Simulation summary

- gas-phase dissociative ionization e⁻ + YCp → Y⁺ + Cp + 2 e⁻: ωB97M-V//ωB97X-D3(BJ) (remark: not checked against measurements; a ground state's spin is unsure; spin-contaminated) 0 K thermochemical threshold energy 10.22 eV
- the gas-phase ion-pair formation e⁻ + GaH2I → GaH2⁺ + I⁻ + e⁻: r2SCAN-D4//ωB97X-D3(BJ) (remark: not checked against measurements) 0 K thermochemical threshold energy 7.43 eV
- oxygen interstitial defect in a-Ga-Zn-O, Ga/Zn = 1/5, site whose q = 0 relaxed structure is a peroxide, Zn–O distances 2.03 and 2.04 Å to one O and 1.90 and 2.16 Å to its partner, n-type limit with EF at the CBM, ½O2 reservoir: hybrid DFT (HSE06) (remark: a learned potential made the glass; not checked against measurements, and a related check on crystals missed; a single hole may be bound too weakly; one site in one model) energy required to form the defect in charge state -1 -0.38 eV
- one N atom replacing one O atom in amorphous In-Ga oxide (In:Ga atomic ratio 1:2): hybrid DFT (HSE06) (remark: a learned potential made the glass; not checked against measurements, and a related check on crystals missed) std. dev. of the charge-state transition level ε(+1/-1) over sites 0.20 eV, SD over sites of the (+1/-1) CTL above the VBM 0.22 eV
- vacancy-compensated Sc-doped Pca2₁ HfO2, Sc on 6.25% of cation sites and vacancies on 1.56% of O sites, (001) film, +3% biaxial strain, Hf30Sc2O63 SQS cell, single domain, axis 1 = long axis, axis 3 ∥ P (fluorite reference): DFT (PBEsol) (remark: not checked against measurements) e33 -2.33 C m⁻², e31 -3.85 C m⁻², e32 -2.10 C m⁻², e15 -0.78 C m⁻², e24 0.27 C m⁻²
- Al7ScN8 in Cm, No. 8, B-for-N substitution (B_N), chemically ordered alloy, 2a site, 4 Al neighbors, mean bond length 1.94 Å: DFT (r2SCAN) (remark: the spin is unsure) local magnetic moment on the B atom in charge state +3, within its PAW sphere 0.26 μB, local magnetic moment on the B atom in charge state +1, within its PAW sphere 0.89 μB, local magnetic moment on the B atom in charge state 0, within its PAW sphere 0.59 μB, local magnetic moment on the B atom in charge state -1, within its PAW sphere 0.29 μB
- gaseous ClNO⁻, doublet, in loosely held pieces, anion of: nitrosyl chloride: ωB97X-D3(BJ) E_ZPE 0.139 eV
- clean (100) surface of TiN, reaction [CHO2]* + Ru(tmm)(CO)3 → [CHO2]Ru(tmm)(CO)2* + CO (Ru(tmm)(CO)3 = tricarbonyl(trimethylenemethane)ruthenium) at a full inhibitor layer of HCOOH (bound by HCOOH → CHO2* + ½ H2; 5.6 per nm²), surface cell area 1.78 nm², p = 10 Pa: transition-state theory on r2SCAN+rVV10 (remark: not checked against measurements; from a constrained structure, not a true saddle; with estimated vibrations) log10 of the net rate per site in s⁻¹ at 150 °C, ignoring competing reactions -22.6, log10 of the net rate per site in s⁻¹ at 250 °C, ignoring competing reactions -18.4, log10 of the net rate per site in s⁻¹ at 350 °C, ignoring competing reactions -15.5
- Al(C2H5)Cl2* on Al/Ni-terminated NiAl(110): detailed balance with unit sticking on optB88-vdW//rev-vdW-DF2 (remark: the same calculation in rev-vdW-DF2 missed its lab check on binding energies) log10 of the desorption rate constant in s⁻¹ at 200 °C 0.0, log10 of the desorption rate constant in s⁻¹ at 300 °C 3.0, log10 of the desorption rate constant in s⁻¹ at 400 °C 5.0
- Cu2O(100) with 5.6 bridging OH per nm² (a model of copper's native oxide) versus amorphous SiO2 with 4.1 OH per nm², initial uptake of tricarbonyl(trimethylenemethane)ruthenium after the inhibitor trimethoxy(propyl)silane (100 Pa; a full layer wherever it stays), precursor at 10 Pa: transition-state theory on rev-vdW-DF2//r2SCAN+rVV10 (no better than guessing on published processes) (remark: this method missed its lab check on sticking probabilities; first steps on ideal surfaces, not a film's selectivity; one patch of a glass that a learned potential made; the limits are for a further step that takes 1 s or no time; the reference surface relaxed to a lower form; the slab has a lower form; this approach missed its lab check on selectivity; uptake on oxidised Cu may be too low) lower limit of log10 of the uptake rate on oxidised Cu over that on SiO2 at 150 °C -7.6, lower limit of log10 of the uptake rate on oxidised Cu over that on SiO2 at 250 °C -7.0, lower limit of log10 of the uptake rate on oxidised Cu over that on SiO2 at 350 °C -5.8, upper limit of the common logarithm of the ratio of the uptake rate on oxidized copper to that on SiO2 at 150 °C -1.4, upper limit of the common logarithm of the ratio of the uptake rate on oxidized copper to that on SiO2 at 250 °C 1.2, upper limit of the common logarithm of the ratio of the uptake rate on oxidized copper to that on SiO2 at 350 °C 3.2
- amorphous SiO2 with 1.4 free OH per nm², reaction Si* + Hacnac(g) → Si(acnac)* + H* (on O) (acnac = 4-iminopent-2-en-2-olate) at a top Si atom (originally bonded to 4 O), A = 1.45 nm² per surface cell: RPBE//r2SCAN+rVV10 (remark: not checked against measurements; a state may be metastable; one patch of a glass that a learned potential made; the site is in a strained three-membered ring; the surface is metastable, as it has a lower form) ΔE of ligand uptake -0.08 eV
- an isolated pair of neutral Cl and Y atoms, lowest electronic state found, classical scattering by the repulsive part of the potential, by centre-of-mass energy: scalar-relativistic Hartree-Fock (remark: not checked against measurements) momentum-transfer cross section at 100 eV 4.28 Å², momentum-transfer cross section at 300 eV 2.50 Å², momentum-transfer cross section at 1000 eV 1.19 Å², momentum-transfer cross section at 3000 eV 0.569 Å²